Computed values

## bare Ru(0001), RuO4 adsorbed on a full inhibitor layer of aniline (bound by aniline → C6H6N* + ½ H2; 1.9 per nm²), less one molecule per cell,, 1.57 nm² cell
optB88-vdW//r2SCAN+rVV10 results
remark: not checked against measurements
molecular adsorption energy (negative if bound): -4.22 eV

## gas-phase Ni(OAc)⁺ production via e⁻ + Ni(OAc)2 → Ni(OAc)⁺ + OAc + 2e⁻
ωB97M-V//ωB97X-D3(BJ) results
remark: not checked against measurements; a ground state's spin is unsure
thermochemical threshold energy at 0 K: 12.16 eV

## Si-site-doped SiGe (F-43m) with 8.7×10²⁰ B atoms per cm³ (3.7% of that sublattice), ordered alloy, neutral dopants in a periodic supercell, undoped r2SCAN lattice parameters, without SOC
LAK on r2SCAN geometries results
remark: the same calculation in HSE06 missed its lab check
calculated change in the band gap on doping (between the host-like band edges): -0.017 eV

## Cu native-oxide surrogate, Cu2O(100) with 5.6 bridging OH per square nanometer, reaction [C4H10O3P]* + Ru(tmm)(CO)3 → [C4H10O3P]Ru(tmm)(CO)2* + CO (Ru(tmm)(CO)3 = tricarbonyl(trimethylenemethane)ruthenium) at a full inhibitor layer of butylphosphonic acid (bound by BuPO3H2 + OH* → PC4H10O3* + H2O; 5.6 per nm²), less one molecule per cell,, 1.43 nm² surface unit cell, gas-phase pressure of 10 Pa
transition-state theory on optB88-vdW//r2SCAN+rVV10 results
remark: not checked against measurements; from a constrained structure, not a true saddle; other bonds change too; the final products' energy is unknown; the reference layer relaxed to a lower form; with estimated vibrations
log10 of the net rate per site in s⁻¹, ignoring competing reactions (150 °C): -47.9
log10 of the net rate per site in s⁻¹, ignoring competing reactions (250 °C): -39.0
log10 of the net rate per site in s⁻¹, ignoring competing reactions (350 °C): -32.9

## amorphous In-Ga-Zn oxide (In:Ga:Zn = 5:1:3), O atom (bonded to 4 In; 2.37 Å from the defect) at interstitial H (charge +1; as a hydroxyl; nearest metals Zn at 2.4 Å, In at 2.5 Å, In at 2.8 Å, In at 3.0 Å and In at 3.1 Å)
r2SCAN meta-GGA results
remark: such values missed their lab check; a learned potential made the glass
quadrupole coupling C_Q of ¹⁷O: -2.42 MHz
field-gradient asymmetry η: 0.72

## Ti(CH3)(NH3)Cl3 adsorbed on the N/Ti-terminated TiN(100) surface
RPBE//rev-vdW-DF2 results
remark: the same calculation in rev-vdW-DF2 missed its lab check
formation energy (against Ti(s), CH4(g), HCl(g), NH3(g) and H2(g)): -4.89 eV

## aqueous reaction of H3PO4 with Si(NH2)2F–N(SiH3)2 (a molecular model of silicon nitride) to cleave the Si–N linkage, 3 additional explicit water molecules, 1 M etchant, associative mechanism
r2SCAN-D4/SMD//B3LYP-D4 results
remark: this method missed its lab check
Gibbs energy of the third intermediate relative to the separated reactants (adduct, 25 °C): -63.6 kJ/mol
Gibbs energy of the fourth intermediate relative to the separated reactants (adduct, 25 °C): -74.4 kJ/mol
Gibbs energy of the fifth transition state relative to the separated reactants (2 H transfers, 25 °C): -40.9 kJ/mol
Gibbs energy of the fifth intermediate relative to the separated reactants (adduct, 25 °C): -65.2 kJ/mol
Gibbs energy of the sixth transition state relative to the separated reactants (Si-N breaks, 25 °C): -51.2 kJ/mol
Gibbs energy of the product complex relative to the separated reactants (25 °C): -89.6 kJ/mol

## the aqueous cleavage of the Si-N bond of Si(OH)3-NHSi(OH)3 (a cluster model of silicon nitride) by water (helped by H3PO4), 3 further explicit waters, etchant at 1 mol/L, associative path
PBE0-D3(BJ)/SMD//B3LYP-D4 results
remark: this method missed its lab check; a structure keeps a stray imaginary mode
Gibbs energy of the second transition state relative to the separated reactants (Si-N breaks and H transfer, 25 °C): 34.0 kJ/mol